We ran harmonic transition-state theory on optB88-vdW//rev-vdW-DF2 on the reaction Mo(C6H6)2* + O* → Mo(cyclo[CCHCHCHCHCH])(C6H6)* + OH* on Mo(321) (remark: the same calculation in rev-vdW-DF2 missed its lab check on barriers; an adsorbate's ring lies on the surface, and has nearly left its metal; the barrier may be far too high, as the path may not begin at the reactant's lowest pose) and found that its log10(k_f/s⁻¹) at 200 °C, per site at unit coverages is -4.2, its log10(k_f/s⁻¹) at 300 °C, per site at unit coverages is -1.3, its log10(k_f/s⁻¹) at 400 °C, per site at unit coverages is 0.7 and its log10 of the reverse reaction rate per site in s⁻¹ at unit coverages and 300 °C is -0.6.
When adsorbed HCHO → adsorbed CH2 + adsorbed O on Ru(0001) bearing 1.9 adsorbed chd per nm² (1.59 nm² cell, chd: 1,3-cyclohexadiene) is calculated with harmonic transition-state theory on r2SCAN+rVV10//rev-vdW-DF2 (remark: the same calculation in rev-vdW-DF2 missed its lab check on clean surfaces' barriers), the log10(k_f/s⁻¹) at 200 °C is 4.0, the log10(k_f/s⁻¹) at 300 °C is 5.6, the log10(k_f/s⁻¹) at 400 °C is 6.7 and the log10 of the reverse reaction rate per site in s⁻¹ at unit coverages and 300 °C is -6.6.